r2SCAN+rVV10 predicts that the band of the Si-O stretch of OH bonded to Si (mixed with the motion of the slab's own bonds; one mode per cell) at the reacting site after the step O-H* + (O)2Hf(C5H5)(NMe2)* → (O)3Hf(C5H5)* + HNMe2 (earlier: HfCp(NMe2)3 binds at O-H and loses NMe2 as HNMe2, then the grafted group loses NMe2 as HNMe2 to another O-H) on amorphous SiO2 with 4.1 OH/nm² (cell area 1.5 nm²) (remark: one small patch, and a learned potential made the glass; the product may have lower forms) has an average length of the stretching bonds of 1.615 Å, a longitudinal interatomic force constant (Cartesian IFC) of the bond of 28.7 eV/Å² and a portion of the band attributable to the stated motion of 71 %.

DFT-PBEsol gives the band of the Ge-Si stretch of SiH3 bonded to Ge (one mode per cell) at the reacting site after the step SiH3Cl(g) → SiH3* + Cl* (at neighbouring atoms of two dimers in one row (bare Ge and bare Ge)) on Si (001) (2×1 phase, H-capped elsewhere) (cell area 2.4 nm²) (remark: the product may have lower forms) an average length of the stretching bonds of 2.379 Å.